[DFT-LDA] GaBP2 [P3m1] (remark: doubtful: the gap is so narrow that the bands may be inverted): orientationally averaged effective hole mass (harmonic average) = 0.313 mₑ
[GGA-PBE] ZrHfO4 [P21], +1.6% equibiaxial strain in (100): lattice constant a = 5.105 Å, b lattice parameter = 5.301 Å, cell length c = 5.437 Å, crystallographic density Dx = 7.639 g cm⁻³, mean distance to the closest neighbouring atom = 2.094 Å, minimum first-shell distance around Hf = 2.051 Å